Computed values

crystal & case & theory & remark & result \\
\hline
conversion of adsorbed CH$_{3}$C(O)$_{2}$CHC(CH$_{2}$)O and adsorbed oxygen into adsorbed CH$_{3}$C(O)$_{2}$CC(CH$_{2}$)O and adsorbed OH on Mo(111) & - & harmonic transition-state theory on rev-vdW-DF2 & this method missed its lab check on barriers & common logarithm of the rate constant of the forward reaction in s⁻¹ per site, at 200 °C and unit coverages -2.6; common logarithm of the rate constant of the forward reaction in s⁻¹ per site, at 300 °C and unit coverages 0.2; common logarithm of the rate constant of the forward reaction in s⁻¹ per site, at 400 °C and unit coverages 2.1; log10(k$_{rev}$/s⁻¹) at 300 °C, per site at unit coverages 4.0 \\
IrCl3(ads) → IrCl2(ads) + Cl(ads) on Ir(111) at a C2H5 precoverage of 4.8 nm⁻² & surface cell area 1.03 nm² & harmonic transition-state theory on rev-vdW-DF2 & this method missed its lab check on clean surfaces' barriers; the layer rearranges into a higher form than its reference, and a lower one may exist; may be too fast, as any rise to the separated fragments isn't counted & log10 of the forward rate coefficient in s⁻¹ at 200 °C 9.1; log10 of the forward rate coefficient in s⁻¹ at 300 °C 9.8; log10 of the forward rate coefficient in s⁻¹ at 400 °C 10.2; log10 of the unblocked reaction probability per gas-surface encounter at 300 °C (no blocking by the layer) 0.0 \\
N$_{2}$H$_{4}$* → 2 NH$_{2}$* at an Rh(211) surface covered beforehand by 1.7 (EtCp) per square nanometre & supercell area of 1.78 nm² & harmonic transition-state theory on rev-vdW-DF2 & this method missed its lab check on clean surfaces' barriers & log10 of the forward rate coefficient in s⁻¹ at 200 °C 11.1; log10 of the forward rate coefficient in s⁻¹ at 300 °C 11.5; log10 of the forward rate coefficient in s⁻¹ at 400 °C 11.8; log10(k$_{rev}$/s⁻¹) at 300 °C, per site at unit coverages -9.0 \\
the reaction Ru(acac)2(CO)2* → Ru(acac)2(CO)* + CO* on Ru(0001) precovered with 15.7 Zn per nm² & 1.59 nm² cell, acac: acetylacetonate & harmonic transition-state theory on RPBE//rev-vdW-DF2 & may be too fast, as any rise to the separated fragments isn't counted; the reactant is unbound in this method, so this means little & log10 of the forward rate coefficient in s⁻¹ at 200 °C -22.3; log10 of the forward rate coefficient in s⁻¹ at 300 °C -16.3; log10 of the forward rate coefficient in s⁻¹ at 400 °C -12.0 \\